Within PBEsol ΔSCF on r2SCAN geometries, C on O's site next to Ga on Hf's site in HfZrO4 in Pc (polar orthorhombic phase, Hf and Zr in alternate (001) planes, charge +1, on the O site with 2 Hf at 2.12 to 2.24 Å and 2 Zr at 2.15 to 2.26 Å, atom: Ga with 4 O at 1.86 to 2.05 Å and 1 C at 1.93 Å, part of the defect) (remark: such values missed their lab check, which had only other elements) is found to have a Ga 2p core-level binding energy shift relative to substitutional Ga on the Hf site in charge state -1 of -0.34 eV.

Within LAK ΔSCF on r2SCAN geometries, a Ga atom (neighbours O at 1.87, 1.87, 1.89, 2.01 and 2.16 Å; nearest metal Zn at 2.83 Å; 2.48 Å from the defect) at an O vacancy (charge +2; the missing O was bonded to 2 Ga and 1 Zn; nearest metals Ga at 2.5 Å, Zn at 2.7 Å, Ga at 2.7 Å, Ga at 2.9 Å and Ga at 3.1 Å) in In-Ga-Zn oxide (amorphous, 1:2:1 metal atomic ratio) (remark: not checked against measurements; a learned potential made the glass; without the cell's charged background, about 0.2 eV higher per unit of positive charge) is found to have a Ga 2p chemical shift in binding energy, referenced to the average of all Ga sites in the defect-free film of 0.78 eV.